First-principles data

At the PBE0@PBE level, a 2D form of WMoSe4 (Pmmn) (3-layer slab) shows an electron affinity χ of 3.3 eV. According to DFT-PBEsol, a (101) slab of LiMgN (lithium magnesium nitride) (P42/mmc) (5.8 Å thin film) has an electron affinity χ of 2.2 eV. At the HSE06@PBE level, Zn3SeTe2(100) (Imm2) (8.4 Å thin film) shows an electron affinity χ of 3.1 eV. According to DFT-PBEsol, a (010) slab of Pb2ZrTiO6 (PZT 50/50) (Amm2) (8.0 Å thin film) has an electron affinity χ of 2.7 eV.